DFT results

| crystal | space group | case | functional | remark | result |
|---|---|---|---|---|---|
| SiSb2Se4 | R-3m | - | rev-vdW-DF2 | without LO-TO splitting | highest zone-center phonon 248 cm⁻¹ |
| BeZnCd2S4 | P-42m | - | r2SCAN+D4 | - | mean electronic relative permittivity 5.415; long-wavelength refractive index (mean over directions) 2.327; birefringence (extraordinary less ordinary index) 0.043 |
| FeCo2Sn4 | I4/mmm | - | optB88-vdW | - | formation energy 0.19 eV per atom |
| ZrRhPdAg intermetallic | Pmmm | - | r2SCAN+SOC | - | formation energy -0.59 eV per atom |
| Bi6La3SbAs2 | C2/m | - | optB88-vdW | - | density of states within about 0.4 eV of the Fermi level 0.587 states/eV per atom |
| InAl3Sb4 | P-4m2 | on the lattice of GaAl3Sb4 | DFT (LDA) | - | theoretical band gap 0.95 eV |
| B3 ZnO | - | (110)-plane biaxial strain: +1.6% | DFT (PBEsol) | - | energy relative to the unstrained cell 3.345 meV/atom; mean in-plane stress, positive in tension 3.486 GPa |
| Sc3As2S | Immm | (100)-plane biaxial strain: -1% | DFT (PBEsol) | - | lowest optical phonon at the zone centre (negative if imaginary) 111.8 cm⁻¹ |
| HgTi2IBr3 | Cm | - | hybrid DFT (HSE06) | doubtful: it includes the strain energy of another functional's geometry | energy of mixing from Ti2HgBr4 and Ti2HgI4 in the C2/m structure 6.208 meV/atom |
| La2O2Te | P-3m1 | - | SevenNet-l3i5 (machine-learned potential) | - | shear modulus (Hill average) 33.46 GPa; Young's modulus (Hill average) 86.20 GPa; elastic constant C11 109.4 GPa; elastic constant C12 48.06 GPa; elastic constant C13 45.59 GPa; elastic constant C33 112.5 GPa |
| FeCo2PdN | P4/mmm | +3.38% shear strain between [110] and [001] | MACE-MPA-0 (machine-learned potential) | - | lowest optical phonon at the zone centre (negative if imaginary) 83.15 cm⁻¹ |
| VHg2 | I4/mmm | - | rev-vdW-DF2 | doubtful: it includes the strain energy of another functional's geometry | formation energy 0.35 eV per atom |
| TaMo8 intermetallic | I4/mmm | at 3 GPa | LAK | - | density of states within about 0.2 eV of the Fermi level 0.460 states/eV per atom |
| Rb2HfF4Cl2 | C2/m | - | TM | - | formation energy -3.05 eV per atom |
| BaGeAs2O8 | C2/m | -0.5% biaxial strain in the (001) plane | hybrid DFT (HSE06) | without LO-TO splitting | highest zone-center phonon 965 cm⁻¹ |
| SnGe12Si3 | P3m1 | (0001)-plane biaxial strain: -1.5% | PET-MAD-S 1.6 (machine-learned potential) | - | volume 22.5 Å³ per atom |
| Ca2NH | R3m | - | mBJ | - | theoretical smallest direct gap 3.450 eV |
| Mg3TaN3 | Cmcm | -2% biaxial strain in the (100) plane | DFT (PBEsol) | - | energy relative to the unstrained cell 4.016 meV/atom; mean in-plane stress, positive in tension -2.497 GPa |
| MnAl intermetallic | Pm-3m | (111)-plane biaxial strain: +2% | DFT (PBEsol) | - | lowest optical phonon at the zone centre (negative if imaginary) 318.5 cm⁻¹ |
| Ca6MgCd3In2 intermetallic | I4mm | - | SevenNet-0 (machine-learned potential) | - | bulk modulus 30 GPa |
| yttrium gold oxide Y2AuO2 | I4/mmm | - | MS0 | - | density of states within about 0.2 eV of the Fermi level 0.167 states/eV per atom |
| Al2C | P63/mmc | - | r2SCAN+D3(BJ) | - | lowest optical phonon at the zone centre (negative if imaginary) 86.24 cm⁻¹ |
| MgY2Al7 intermetallic | P-4m2 | - | DFT (LDA) | - | volume 19.6 Å³ per atom |
| PdGeTe | F-43m | - | hybrid DFT (HSE06) | - | volume 21.9 Å³ per atom |